Calculated properties

HISS predicts that an O vacancy with added F near the interface of amorphous Al2O3 on amorphous SiO2 (0.5 Å into the amorphous SiO2 from interface 1) (remark: one site in one model; shallow levels aren't counted; includes a wider rearrangement of the stack) has a stable charge with the Fermi level at the VBM of amorphous Al2O3 of 1 e and a stable charge with the Fermi level at the CBM of amorphous Al2O3 of -1 e.